First-principles data

* Ca2CrReO6 (space group P2_1/c): r²SCAN+rVV10 net magnetic moment μ 0.1 μB/atom
* Cs2Li2TiS4 (space group C222): r²SCANh net magnetic moment μ 0.0 μB/atom